DFT results

tetragonal SrRhSn (100) surface [P4/nmm], 9.0 Å film by PBEsol+DMFT => largest long-lived d-shell local moment in the paramagnetic state 0.036 μB, largest instantaneous d-electron local moment 1.121 μB, m*/m$_{band}$ 1.044
B19 VPt [Pmma], (001) surface, 19.0 Å film by DFT-HSE06 => calculated energy gap 0.00 eV